Computed values

formula, system, functional, remark, result
H interstitial near the amorphous Hf0.5Zr0.5O2/amorphous SiO2 interface, "1.3 Å inside a-SiO2 from interface 1, coordinated by 1 O (q = +1) or 1 Si (q = -1)", r2SCAN, "one site in one model; the H stays a proton, with its electrons on the stack's own atoms; its depth differs with its charge; the same calculation in HSE06 missed its lab check", effective correlation energy U for defect charge q = 0 -2.81 eV
interstitial O in amorphous In-Zn oxide (In:Zn = 5:1), "at a site where it rests at charge 0 as a peroxide ion, with O bonded to In at 2.31 Å, In at 2.36 Å, In at 2.42 Å, and O bonded to Zn at 2.06 Å, In at 2.20 Å, In at 2.39 Å", HSE06 (relaxed in HSE06), "a learned potential made the glass; not checked against measurements, and a related check on crystals missed; one site in one model; a lower form of another sort isn't counted", defect correlation energy U_eff -1.30 eV
N dopant at the O site of amorphous In-Ga-O with cation ratio In:Ga = 2:1, mean of the values at the individual sites, HSE06 (relaxed in HSE06), "a learned potential made the glass; not checked against measurements, and a related check on crystals missed", defect correlation energy U_eff -0.08 eV
an interstitial O2 molecule in amorphous In-Ga oxide (In:Ga = 1:1), "at a site beside a void where it rests at charge 0 as a triplet O2 molecule, with O bonded to no metal, and O bonded to no metal", HISS, "a learned potential made the glass; not checked against measurements, and a related check on crystals missed; one site in one model", defect correlation energy U_eff 0.38 eV
O-vacancy defect near the interface of an amorphous Al2O3 film on amorphous SiO2, "5.9 Å from interface 2 in a-SiO2, coordinated by 2 Si", TASK, one site in one model; not converged with the cell's size; the same calculation in HSE06 missed its lab check, effective correlation energy U for defect charge q = +1 -2.28 eV
interstitial H near the interface of pseudomorphic Si0.75Ge0.25 on Si(001), "1.3 Å into the Si from interface 1, bonded to 2 Si at charge +1, bonded to 1 Si at charge -1", HSE06, one site in one model; this method missed its lab check, effective correlation energy U for defect charge q = 0 -0.29 eV
H_i near the Al2O3/GaN(0001) interface, "1.3 Å into GaN, measured from its Ga-face (0001) junction with Al2O3 (interface 1), N coordination 1 at defect charge +1, Ga coordination 1 at defect charge -1", HISS, "one site in one model; the H stays a proton, with its electrons on the stack's own atoms; its depth differs with its charge; the same calculation in HSE06 missed its lab check", effective correlation energy U for defect charge q = 0 -1.07 eV
V_Si near the interface of 4H-SiC with SiO2 on both polar c-plane faces, "site bound to 4 C in 4H-SiC, 3.8 Å from interface 2, where its (000-1) carbon face meets SiO2", HSE06, one site in one model; this method missed its lab check, effective correlation energy U for defect charge q = -2 0.49 eV; effective correlation energy U for defect charge q = -3 0.52 eV
N on O's site in amorphous InGaZnO4 of low density (5.53 g/cm³), "at an O site originally bonded to Ga at 1.86 Å, Zn at 1.96 Å, In at 2.11 Å", DD-PBE0, "a learned potential made the glass; not checked against measurements, and a related check on crystals missed; a single hole may be bound too weakly; one site in one model", defect correlation energy U_eff 0.18 eV
an N vacancy near the interface of Si3N4 on Si(001), "3.7 Å into the amorphous Si3N4 from interface 1, at a site bonded to 3 Si", r2SCAN, one site in one model; the same calculation in HSE06 missed its lab check, effective correlation energy U for defect charge q = 0 0.35 eV
As substituting for In near the interface of Al2O3 with In-terminated InAs(001), "6.8 Å into the InAs from interface 1, the upper cation-terminated (001) face of InAs against Al2O3, at a site bonded to 4 As", HISS, one site in one model; the same calculation in HSE06 missed its lab check, effective correlation energy U for defect charge q = +1 0.14 eV
missing N atom near the interface of a Si4O5N2 film on Si(001), "4.1 Å from interface 1 in a-Si4O5N2, coordinated by 3 Si", HISS, one site in one model; the defect moves or rebonds away from this site; includes a wider rearrangement of the stack; the same calculation in HSE06 missed its lab check, effective correlation energy U for defect charge q = 0 -0.10 eV